Simulation summary

Compound; Space group; Case; Method; Remark; Result
ScAlPAs; R3m; +1% biaxial strain in the (11-20) plane, other dimensions held; r2SCAN meta-GGA; -; "mean nearest-neighbour (NN) spacing 2.488 Å; min. P–1NN distance 2.392 Å; longest P–X distance (X = first-shell neighbor) 2.597 Å"
ZnIn2TiO6; R3; ε = -4.5% along [0001], all other strain components zero; r2SCAN meta-GGA; -; "mean nearest-neighbour (NN) spacing 1.966 Å; min. Zn–1NN distance 1.980 Å; longest Zn–X distance (X = first-shell neighbor) 1.980 Å"
CsAuZnSe2; Cmme; +2.25% [001]/[100] shear strain; r2SCAN meta-GGA; -; "mean nearest-neighbour (NN) spacing 2.715 Å; min. Cs–1NN distance 3.753 Å; longest Cs–X distance (X = first-shell neighbor) 3.822 Å"
WNi6Zn; P4/mmm; under biaxial strain of +2% in the (001) plane, other dimensions fixed; r2SCAN meta-GGA; -; "mean nearest-neighbour (NN) spacing 2.528 Å; min. Ni–1NN distance 2.519 Å; longest Ni–X distance (X = first-shell neighbor) 2.578 Å"
Sc2GaP; Cmcm; under biaxial strain of +1% in the (001) plane, other dimensions fixed; r2SCAN meta-GGA; -; "mean nearest-neighbour (NN) spacing 2.569 Å; min. Ga–1NN distance 2.523 Å; longest Ga–X distance (X = first-shell neighbor) 3.179 Å"
Hg4STe3; Cm; -; r2SCAN meta-GGA; doubtful: two programs disagree under PBEsol; "mean nearest-neighbour (NN) spacing 2.699 Å; length of lattice vector a 15.06 Å"
InAuI2; C2/m; +1% uniaxial strain along [100], other dimensions held; r2SCAN meta-GGA; -; "mean nearest-neighbour (NN) spacing 2.687 Å; min. Au–1NN distance 2.602 Å; longest Au–X distance (X = first-shell neighbor) 2.944 Å"
WO3; Pbcn; +1% uniaxial strain along [100], other dimensions held; HSE06 hybrid DFT; -; "mean nearest-neighbour (NN) spacing 1.776 Å; min. W–1NN distance 1.761 Å; longest W–X distance (X = first-shell neighbor) 2.122 Å"
YHBrI; P6_3mc; ε = +2% along [0001], all other strain components zero; HSE06+D3; -; "mean nearest-neighbour (NN) spacing 2.626 Å; min. Y–1NN distance 2.251 Å; longest Y–X distance (X = first-shell neighbor) 2.251 Å"
Zr3V3C5N; P4/mmm; same cell size and shape as Ti3V3C5N; r2SCAN meta-GGA; -; "mean nearest-neighbour (NN) spacing 2.100 Å; mean Zr-site bond distance (CN = 6) 2.112 Å"
TiSe3; P2_1/m; +2.4% [010]/[100] shear strain; r2SCAN+D3(BJ); -; "mean nearest-neighbour (NN) spacing 2.452 Å; min. Ti–1NN distance 2.587 Å; longest Ti–X distance (X = first-shell neighbor) 2.843 Å"
Sr2MnSnO6; I4/m; on the lattice of Sr2TiSnO6; r2SCAN meta-GGA; -; "mean nearest-neighbour (NN) spacing 2.086 Å; mean Mn-site bond distance (CN = 6) 1.934 Å"
Pb5Se7; C2/m; on the lattice of Sn5Se7; DFT (PBEsol); -; "mean nearest-neighbour (NN) spacing 2.823 Å; Pb-site bond distance averaged over the first neighbor shell 2.848 Å"
VTiSiC3; P3m1; +2.4% shear strain between [11-20] and [1-100]; r2SCAN meta-GGA; -; "mean nearest-neighbour (NN) spacing 1.920 Å; min. Ti–1NN distance 1.996 Å; longest Ti–X distance (X = first-shell neighbor) 2.111 Å"
Rb2ZrCl6; R-3; under biaxial strain of +3.6% in the (11-20) plane, other dimensions fixed; r2SCAN+D3(BJ); -; "mean nearest-neighbour (NN) spacing 2.713 Å; min. Zr–1NN distance 2.473 Å; longest Zr–X distance (X = first-shell neighbor) 2.481 Å"
Cd5Se3Te2; Imm2; same cell size and shape as Hg5Se3Te2; r2SCAN meta-GGA; -; "mean nearest-neighbour (NN) spacing 2.708 Å; mean Cd-site bond distance (CN = 4) 2.747 Å"
MnNi5; Cmmm; +1.12% [100]/[010] shear strain; r2SCAN meta-GGA; -; "mean nearest-neighbour (NN) spacing 2.460 Å; min. Mn–1NN distance 2.489 Å; longest Mn–X distance (X = first-shell neighbor) 2.519 Å"
InGeSb; P6_3mc; same cell size and shape as InSnSb; r2SCAN meta-GGA; -; "mean nearest-neighbour (NN) spacing 2.955 Å; mean Ge-site bond distance (CN = 6) 3.014 Å"
In3GaP2Sb2; C2; under biaxial strain of +3% in the (100) plane, other dimensions fixed; r2SCAN meta-GGA; -; "mean nearest-neighbour (NN) spacing 2.580 Å; min. Ga–1NN distance 2.441 Å; longest Ga–X distance (X = first-shell neighbor) 2.718 Å"
Ba2TeSe2S; P1; -; r2SCAN meta-GGA; doubtful: the k-mesh, or the interpolation on it, may be too coarse; "mean nearest-neighbour (NN) spacing 2.755 Å; average Se nearest-neighbor distance 2.508 Å; average Te nearest-neighbor distance 2.750 Å"
ZnIn2HfO6; R3; on the lattice of ZnIn2GeO6; r2SCAN meta-GGA; -; "mean nearest-neighbour (NN) spacing 2.002 Å; mean Hf-site bond distance (CN = 6) 2.062 Å"
Nb4B2SnSb; P-6m2; on the lattice of Nb4B2SnAs; r2SCAN meta-GGA; -; "mean nearest-neighbour (NN) spacing 2.398 Å; mean Sb-site bond distance (CN = 6) 2.791 Å"
wurtzite ZnTe; P6_3mc; +2.25% [1-100]/[11-20] shear strain; r2SCAN meta-GGA; -; "mean nearest-neighbour (NN) spacing 2.640 Å; min. Te–1NN distance 2.640 Å; longest Te–X distance (X = first-shell neighbor) 2.653 Å"
Pb2SnSiAs4; I-4; on the lattice of Cd2SnSiAs4; r2SCAN meta-GGA; -; "mean nearest-neighbour (NN) spacing 2.421 Å; mean Pb-site bond distance (CN = 4) 2.782 Å"
KNaGa2Si2; P4mm; same cell size and shape as KNaAl2Si2; r2SCAN meta-GGA; -; "mean nearest-neighbour (NN) spacing 2.781 Å; mean Ga-site bond distance (CN = 4) 2.581 Å"
ZrTiTe4; P2/m; ε = -3% along [001], all other strain components zero; r2SCAN+D3(BJ); -; "mean nearest-neighbour (NN) spacing 2.789 Å; min. Zr–1NN distance 2.840 Å; longest Zr–X distance (X = first-shell neighbor) 2.872 Å"
lithium niobate-type ZnGeO3; -; +1.8% [1-100]/[11-20] shear strain; r2SCAN meta-GGA; -; "mean nearest-neighbour (NN) spacing 1.889 Å; min. Ge–1NN distance 1.863 Å; longest Ge–X distance (X = first-shell neighbor) 1.965 Å"
SrClBr; R-3m; same cell size and shape as BaClBr; HSE06 hybrid DFT; -; "mean nearest-neighbour (NN) spacing 3.084 Å; mean Sr-site bond distance (CN = 8) 3.268 Å"
Cd2Au3Si; R-3m; same cell size and shape as Cd2Ni3Si; r2SCAN meta-GGA; -; "mean nearest-neighbour (NN) spacing 2.452 Å; mean Au-site bond distance (CN = 12) 2.646 Å"
Al2BNP2; Cm; on the lattice of Ga2BNP2; r2SCAN meta-GGA; -; "mean nearest-neighbour (NN) spacing 1.861 Å; Al-site bond distance averaged over the first neighbor shell 1.969 Å"
SrCdO2; P4/mmm; on the lattice of SrCuO2; r2SCAN meta-GGA; -; "mean nearest-neighbour (NN) spacing 2.116 Å; mean Cd-site bond distance (CN = 4) 1.953 Å"
SrTeF6; Fm-3m; on the lattice of CaTeF6; HSE06 hybrid DFT; -; "mean nearest-neighbour (NN) spacing 2.064 Å; mean Sr-site bond distance (CN = 6) 2.304 Å"